Task: estimate the HSE06 + one-dimensional multiphonon theory result for a complex of As on the Si site and Cl on the C site in 4H-CSi (space group P63mc, no. 186) (hk pair with h on the Si sublattice and k on the C sublattice, net magnetic moment 1 μB when the charge is +3 and 0 μB when it is +2) (remark: the pair isn't bound at some charges; the repulsion is overstated; such values missed their lab check badly, and real capture can be far faster).
Answer: direct multiphonon hole capture cross-section at room temperature, charge state +2 7.4e-22 cm², direct multiphonon hole capture cross-section at 150 K, charge state +2 2.2e-23 cm², direct multiphonon hole capture cross-section at 450 K, charge state +2 4.2e-21 cm², direct multiphonon hole capture coefficient at room temperature for the defect in charge state +2 6.8e-15 cm³/s and apparent activation energy Eσ for hole capture at charge +2, from the cross-section near 300 K 0.12 eV

Q: What does DD-r²SCAN + one-dimensional multiphonon theory with HSE06 coupling give for a complex of S on the O site and the H interstitial in monoclinic HfO2 (O site with 3 Hf ligands, mean bond length 2.08 Å, net spin moment 1 μB when the charge is 0 and 0 μB when it is -1) (remark: one charge is never the lowest (negative U); the host also self-traps holes; from an extrapolated curve; other routes probably dominate; such values missed their lab check badly, and real capture can be far faster)?
A: The direct multiphonon hole capture cross-section at room temperature, charge state -1 is 1.4e-22 cm².

Task: estimate the HSE06 + one-dimensional multiphonon theory result for a complex of a substitutional Ga atom and a substitutional Sn atom in diamond cubic Si (net magnetization 1 μB (q = 0), 0 μB (q = -1)) (remark: the pair isn't bound at some charges; from an extrapolated curve; near or past the s-wave limit, so it only shows fast capture; such values missed their lab check badly, and real capture can be far faster).
Answer: direct multiphonon hole capture cross-section at room temperature, charge state -1 3.5e-13 cm², direct multiphonon hole capture cross-section at 150 K, charge state -1 5.3e-13 cm², direct multiphonon hole capture cross-section at 450 K, charge state -1 2.7e-13 cm², direct multiphonon hole capture coefficient at room temperature for the defect in charge state -1 5.5e-06 cm³/s and apparent activation energy Eσ for hole capture at charge -1, from the cross-section near 300 K -0.02 eV

Task: estimate the HSE06 + one-dimensional multiphonon theory result for Se on the O site in m-O2Zr (O site with 3 Zr ligands, mean bond length 2.09 Å, net spin moment 1 μB when the charge is +1 and 0 μB when it is 0) (remark: it has rearranged away from the named sites; one charge is never the lowest (negative U); other routes probably dominate; depends on where the coupling is taken; such values missed their lab check badly, and real capture can be far faster).
Answer: direct multiphonon electron capture cross-section at room temperature, charge state +1 3.7e-21 cm², direct multiphonon electron capture cross-section at 150 K, charge state +1 1.2e-22 cm², direct multiphonon electron capture cross-section at 450 K, charge state +1 7.7e-20 cm², Cn (300 K, direct multiphonon capture, defect charge q = +1 before capture) 2.4e-14 cm³/s and Eσ for electron capture near 300 K, initial charge state q = +1 0.18 eV

Q: What does r²SCAN + one-dimensional multiphonon theory with HSE06 coupling give for a complex of Fe on the Ga site and a native N interstitial in wurtzite GaN (space group P63mc, no. 186) (M_tot = 3 μ_B at q = +1, M_tot = 4 μ_B at q = 0, metastable state at q = +1) (remark: may be a broken-symmetry spin state; such values missed their lab check badly, and real capture can be far faster)?
A: The direct multiphonon hole capture cross-section at room temperature, charge state 0 is 3.6e-17 cm².

Task: estimate the HSE06 + one-dimensional multiphonon theory result for a complex of C on the Si site and Ge on the Si site in α-quartz O2Si (net magnetization 0 μB (q = 0), 1 μB (q = -1)) (remark: one charge is never the lowest (negative U); one vibration describes it poorly; from an extrapolated curve; such values missed their lab check badly, and real capture can be far faster).
Answer: direct multiphonon electron capture cross-section at room temperature, charge state 0 4.1e-17 cm², direct multiphonon electron capture cross-section at 150 K, charge state 0 3.6e-19 cm², direct multiphonon electron capture cross-section at 450 K, charge state 0 3e-16 cm², Cn (300 K, direct multiphonon capture, defect charge q = 0 before capture) 6.8e-10 cm³/s and Eσ for electron capture near 300 K, initial charge state q = 0 0.15 eV